| Formula | Space group | System | Method | Remark | Result |
|---|---|---|---|---|---|
| cleavage of the Zn–O bond in the Zn(OH)(H2O)2–OZn(OH)(H2O)2 cluster (a model of In, Ga, Zn or Sn oxide, e.g. IGZO or ITO) by aqueous H2PO4⁻ | - | 3 further explicit waters, etchant at 1 mol/L, a path on which the metal first binds the new group | ωB97M-V/C-PCM//B3LYP-D4 | this method missed its lab check; the metal has fewer neighbors than in many solids, so may react far more easily than its film; the metal may hold too few waters; ωB97M-V's barriers on metals are below measured ones; forms with a further bridge, which can be much lower, were left out | Gibbs free energy of activation ΔG‡ at 25 °C for the greatest climb from the reactants or any previously reached minimum 38.5 kJ/mol; log10(k_Eyring/s⁻¹) per bond at 25 °C with 1 mol/L etchant 6.0 |
| NH2 adsorbed on the Rh(111) surface with 1.9 preadsorbed acetylacetonate ligands per nm² | - | 1.57 nm² cell, acac: acetylacetonate | optB88-vdW//rev-vdW-DF2 | the same calculation in rev-vdW-DF2 missed its lab check on clean surfaces; the clean surface's cell may differ in width | change in adsorbate binding energy from the clean surface (positive = weakened, negative = strengthened) -0.07 eV |
| the gas-phase silylation ScCl3 + SiH4 → Sc(SiH3)Cl2 + HCl | - | - | transition-state theory with Eckart tunneling on CCSD(T)//ωB97X-D3(BJ) | not checked against measurements; in ωB97M-V at 300 °C it's limited by the products' separation, so only an upper bound; its basis overbinds saddles with such heavy atoms, so the barrier is probably too low | log10 of the high-pressure-limit rate constant (cm³ molecule⁻¹ s⁻¹) at 100 °C -39.2; log10 of the high-pressure-limit rate constant (cm³ molecule⁻¹ s⁻¹) at 200 °C -32.6; log10 of the high-pressure-limit rate constant (cm³ molecule⁻¹ s⁻¹) at 300 °C -28.3; log10 of the high-pressure-limit rate constant (cm³ molecule⁻¹ s⁻¹) at 400 °C -25.3 |
| fluorinated bixbyite In2O3(111), with 3.4 bridging F per nm² | - | etch step *InF + *O + HF(g) + H2O(g) → *InF-F + *O-H + H2O(g) (HF splitting its H-F bond over InF and O, with H2O as the proton's relay), at a site with one In that starts bonded to O at 2.15, O at 2.16, O at 2.20, O at 2.25, O at 2.27 and F at 2.28 Å, 1.78 nm² cell | HSE06-D3(BJ)//r²SCAN+rVV10 | not checked against measurements; no saddle was found; other bonds change too; the barrier from the intact adsorbed state is unknown; the path is probably at a poor site | overall barrier height (greatest energy of any state above any preceding one, desorption steps included) 0.45 eV |
| cleavage of the Si–C bond in Si(CH3)3-CH3, a molecular model of low-k organosilicate glass, by aqueous HF | - | 3 further explicit waters, etchant at 1 mol/L, direct path with no adduct | r²SCAN-D4/SMD//B3LYP-D4 | this method missed its lab check; the change with temperature is unreliable | log10(k_Eyring/s⁻¹) per bond at 80 °C with 1 mol/L etchant -10.6 |
| IGZO (InGaZnO4) | P2/m, no. 10 | vacancy–H complex (v_{O}–H_{i}), with its cations ordered, in its lowest form at each charge | HSE06 | not checked against measurements | lowest principal value of the force dipole tensor at defect charge q = +1, Fermi level at the top of the valence band (positive when it dilates the crystal) -3.5 eV; median eigenvalue of P_ij for q = +1 and E_F = E_v (positive = lattice expansion) -0.8 eV; P_1 in the +1 charge state for E_F = E_v (elastic dipole principal values ordered P_1 ≥ P_2 ≥ P_3, positive for dilatation of the crystal) 3.1 eV |
| Si(001)/SiO2/Al2O3 stack | - | mean line of the regular O atoms inside the amorphous SiO2 on the channel's upper face in a stack | PBEsol on HSE06 geometries | one small model of the interface | atom-to-atom standard deviation σ of the O 1s chemical shift (initial state) 0.19 eV |
| gas-phase dissociation Zr(OMe)3⁺ → Zr(OMe)2 + OCH3⁺ (rearranged) | - | - | ωB97M-V//ωB97X-D3(BJ) | not checked against measurements; a ground state's spin is unsure; spin-contaminated | D(0 K) 6.38 eV |
| Al(CH3)3Br adsorbed on Al-terminated Al3Ti(110) | - | - | optB88-vdW//rev-vdW-DF2 | the same calculation in rev-vdW-DF2 missed its lab check | ΔE_form (ref. Al(s), HBr(g), CH4(g), H2(g)) -0.51 eV |
| single hafnium adatom on suspended monolayer GaSe without defects | - | - | HSE06+rVV10 on r²SCAN+rVV10 geometries | the same calculation in r2SCAN+rVV10 missed its lab check; a lower state that displaces an atom of the sheet isn't counted | maximum binding energy over all sites, relative to the free atom (positive = bound) 3.54 eV |
| HfO2(-111) (monoclinic, hydroxylated, 2.3 terminal OH nm⁻² + 2.3 bridging OH nm⁻²) | - | surface O atom (bonded to Mo of the adsorbate; accepting an H bond from O; 0.7 Å above the adsorbate-free surface's top heavy atom) beside the adsorbed product of the step O-H* + MoOCl4 → O-MoOCl3* + HCl, coverage 0.76 per nm² | HSE06 ΔSCF on r²SCAN+rVV10 geometries | its lab check passed, but had no case like this; the product may have lower forms | O 1s BE (vs. E_vac of the adsorbate-free surface, one-point calibration to experiment) 536.08 eV; binding energy offset of the oxygen 1s photoemission peak from the substrate's own peak 0.88 eV |
| unsaturated Si bond with three Si back-bonds near the SiO2/Si0.75Ge0.25(001) interface, Si0.75Ge0.25 being strained to Si | - | 0.8 Å into the Si0.75Ge0.25 from interface 2, total charge 0, reaction: Si• + H2O → Si-OH + H | HSE06 + transition-state theory with a kT/h prefactor | one path at one site in one model; the bonds that change differ from those named; the released atom ends up bonded, not free; not checked against measurements | log10 of the backward rate constant in s⁻¹, including ZPE correction, at 125 °C 2.2; log10 of the backward rate constant in s⁻¹, including ZPE correction, at 400 °C 6.8 |
| gaseous HfCl(OMe) | - | name: chloro(methoxo)hafnium | binary-encounter-Bethe (BEB) theory on Hartree-Fock orbitals with an ωB97M-V threshold | not checked against measurements; Hartree-Fock's electronic state may differ from DFT's; the spin-orbit correction may lower a closed shell slightly too much | peak electron-impact TICS 12.2 Å²; electron energy at the peak of the ionisation cross section 69 eV |
| β-Si3N4 (0001) surface without adsorbates | - | Cl atom (bonded to Al, and to Si of the surface) of intact adsorbed AlMe2Cl, coverage 0.67 per nm² | r²SCAN+rVV10 | the surface is metastable, as it has a lower form; at best metastable, as a reacted form is lower | d(Cl–Al) 2.40 Å; Cl–Si bond length to the surface 2.19 Å; perpendicular height above the outermost heavy atom of the adsorbate-free substrate 1.7 Å |
| aluminum nitride (AlN) | P63mc, no. 186 | Mg substituting for Al at the I1 intrinsic stacking fault on (0001), charge -1 | r²SCAN (VASP) | - | magnesium Bader net charge at the nearest site to the fault plane 1.6 e; minimum Mg–N separation for the site nearest the fault plane 2.021 Å; distance of the Mg atom from its nominal position when occupying the site nearest the fault plane 0.01 Å; Bader charge of Mg far from the fault 1.6 e; distance from Mg to its nearest N neighbor in the bulk-like region far from the fault 2.019 Å; Mg off-site displacement (far from the fault plane) 0.00 Å |
| interstitial O in non-crystalline Ga-Zn oxide of metal ratio Ga:Zn = 5:1 | - | at a site where it rests at charge 0 as a peroxide ion, with O bonded to Ga at 1.87 Å, and O bonded to Ga at 1.87 Å, Ga at 2.11 Å | HSE06 | a learned potential made the glass; not checked against measurements, and a related check on crystals missed; a single hole may be bound too weakly; one site in one model; includes a lasting rearrangement of the glass | transition level ε(0/−1) measured down from the CBM 1.53 eV; transition level ε(−1/−2) measured down from the CBM 2.27 eV; transition level ε(0/−1) measured from the VBM 2.10 eV; transition level ε(−1/−2) measured from the VBM 1.35 eV |
| amorphous In-Ga-Zn-O (In:Ga:Zn = 1:1:2) | - | O atom (bonded to 2 In, 1 Ga and 1 Zn; 3.10 Å from the defect) at interstitial H (charge +1; as a hydroxyl; nearest metals In at 2.5 Å, Zn at 2.5 Å, In at 2.7 Å, In at 2.7 Å and Zn at 2.7 Å) | LAK on r²SCAN geometries | such values missed their lab check; a learned potential made the glass | ¹⁷O quadrupole coupling C_Q (eQV_zz/h) 2.95 MHz |
| Ga-Zn-O in the amorphous phase (Ga:Zn at. ratio 2:1) | - | Ga atom (bonded to 4 O; 2.76 Å from the defect) at an O vacancy (charge +2; the missing O was bonded to 3 Ga; nearest metals Ga at 2.2 Å, Ga at 2.2 Å, Ga at 2.8 Å, Ga at 3.3 Å and Zn at 3.4 Å) | LAK on r²SCAN geometries | such values missed their lab check; a learned potential made the glass; includes a lasting rearrangement of the glass | ⁷¹Ga C_Q 37.6 MHz |
| monolayer Ga2S3 in the α-In2Se3 structure | - | at -1% biaxial strain, relaxed from a polar start, fourfold metal below and sixfold above | r²SCAN+rVV10 | not checked against measurements | vacuum-aligned VBM (top-side vacuum, at fractional distance 0.27 from Γ to M) -7.089 eV; CB edge position (M point) vs. top vacuum level -4.949 eV |
| B_Ni in NiSi(010) (Ni/Si-terminated, site depth 5.0 Å) | - | axes b < a < c | RPBE on rescaled rev-vdW-DF2 geometries | the same calculation in rev-vdW-DF2 missed its lab check on pure metals | B-for-Ni substitutional energy with μ(B) = E(BH3, gas) − (3/2)E(H2, gas) and μ(Ni) = E(FM bulk Ni) per atom 2.00 eV |
| Zn_4 cluster adsorbed on Ru(0001) | - | lowest form found, unreacted with the surface | r²SCAN+rVV10 | this method missed its lab check; a larger cell may hold a lower, longer shape; the program warned about an electronic state | E_b = [n E_adatom/slab − E_cluster/slab − (n − 1) E_slab]/n 0.07 eV; dissociation energy for loss of one atom as an isolated adatom 0.10 eV |
| fluorinated bixbyite Y2O3(111) with a surface F density of 9.3 × 10¹⁴ cm⁻² | - | surface F atom (bonded to 4 Y; 1.6 Å below the surface's top heavy atom) | r²SCAN+rVV10 | one of several forms of this termination | min. F-Y bond distance 2.26 Å; d_max(F–Y) 2.82 Å |
| gallium nitride (GaN) | - | F–vacancy complex (F_{N}–v_{Ga}), net spin 2 μB at charge +1 and 1 μB at charge 0 | HISS + one-dimensional multiphonon theory with HSE06 coupling | the spin is unsure; from an extrapolated curve; such values missed their lab check badly, and real capture can be far faster | hole capture cross section by direct multiphonon emission at 300 K for the defect in charge state 0 1.2e-17 cm² |
| indium phosphide (InP) | - | substitutional Hf impurity at the In site (Hf_{In}), in the growth that favours it most, with chemical potentials relative to the elements of -2.2 eV for Hf and 0 eV for In | r²SCAN+rVV10 with HSE06 band edges | not checked against measurements | formation energy (charge +1, Fermi level at VBM) 0.89 eV; E_form (E_F at midgap) 1.60 eV |
| gas-phase reaction Co(CO)2(NO)(SMe2) → Co(CO)(NO)(SMe2) + CO | - | - | ωB97M-V//PBE0-D3(BJ) | this method missed its lab check; the functionals disagree widely; spin-contaminated | enthalpy of bond dissociation at 298 K 107.3 kJ/mol; Gibbs energy change on reaction at 298 K and 1 bar 60 kJ/mol; Gibbs energy change on reaction at 500 K and 1 bar 27 kJ/mol; Gibbs energy change on reaction at 700 K and 1 bar -5 kJ/mol |
| ligand-exchange equilibrium [MoOF4(H2O)] + HF ⇌ [MoOF4(HF)] + H2O in water | - | - | LC-ωPBE-D3(BJ)/SMD//B3LYP-D4 with no outer waters | not checked against measurements, and ωB97M-V/SMD's mean absolute error on binding constants is 8.1 log units | log K_eq at 25 °C -6.8 |
| ligand-transfer intermediate in the gas-phase reaction CuI + BH3 → CuH + BH2I | - | singlet, with both the old and the new bonds, off the path | ωB97X-D3(BJ) | - | interatomic distance R(Cu-I) for the bond cleaved during the reaction 2.43 Å; copper-iodine bond order from Mayer analysis for the bond that the reaction breaks 0.74; interatomic distance R(B-H) for the bond cleaved during the reaction 1.30 Å; boron-hydrogen bond order from Mayer analysis for the bond that the reaction breaks 0.62; Cu–H distance (bond formed in the reaction) 1.67 Å; bond order (Mayer) of the Cu–H bond formed on going from reactants to products 0.36 |
| amorphous SiO2 on amorphous InGaZnO4 (model 2) | - | added N atom (bonded to 1 H at 1.01 Å and 2 Si at 1.69 to 1.70 Å; 5.9 Å into the amorphous SiO2 from the interface) at an O vacancy with added NH (charge 0; 6.3 Å into the amorphous SiO2 from the interface) in a stack | r²SCAN ΔSCF on HSE06 geometries | atoms' shifts narrowly missed their lab check; one small model of the interface | energy of the N 1s core level below the valence band maximum (VBM) of amorphous InGaZnO4, calibrated to a single measured line 396.46 eV |
| vacancy left by removing one Si atom from the Si-terminated (110) surface of C49 ZrSi2 | - | top atoms shifted to the lowest form found in the cut's own cell | RPBE | the same calculation in r2SCAN missed its lab check on pure metals' adatoms; this form of the face wouldn't be stable in equilibrium | E_m (∥ [001]) 0.64 eV; diffusion barrier along [001] measured from the lowest-energy metastable state on the pathway 0.37 eV; diffusion barrier E_m perpendicular to [001] 0.80 eV |
| aluminum and niobium co-doped tetragonal-phase HfO2 (P42/nmc), at 6.25% and 6.25% of cation sites, respectively | - | stress-free, one quasi-random Hf28Al2Nb2O64 cell | r²SCAN+rVV10 | the tetragonal cell is distorted, and is tetragonal only on average | effective CN of Al 4.0; mean bond length of aluminum atoms 1.800 Å; effective CN of Hf 6.3; mean bond length of hafnium atoms 2.115 Å; effective CN of Nb 6.0; mean bond length of niobium atoms 2.019 Å |
| osmium (Os) | P63/mmc, no. 194 | freestanding 1.73-nm-thick (0001)-oriented thin film, 8 atomic layers, 300 K, current along [1-100] | r²SCAN | not checked against measurements | ballistic conductance per unit width G/W 29.4 G₀/nm; Sharvin conductance per unit cross section G_Sh/A 1.32 ×10¹⁵ S/m²; ratio of ballistic conductance per cross-sectional area to that of the bulk 1.17; CRTA conductivity divided by the bulk value at identical τ 1.01 |
| pair of neutral Tc and Cs atoms in vacuum | - | lowest electronic state found, head-on collision, by centre-of-mass energy | scalar-relativistic Hartree-Fock | not checked against measurements | minimum internuclear distance at a collision energy of 3 eV 2.391 Å; minimum internuclear distance at a collision energy of 10 eV 1.902 Å; minimum internuclear distance at a collision energy of 30 eV 1.577 Å; minimum internuclear distance at a collision energy of 100 eV 1.262 Å; minimum internuclear distance at a collision energy of 300 eV 0.987 Å; minimum internuclear distance at a collision energy of 1000 eV 0.719 Å |